DFT results

Li4H4SeSO10 (P1, triclinic) by DFT (PBEsol) -> formation enthalpy -1.6 eV per atom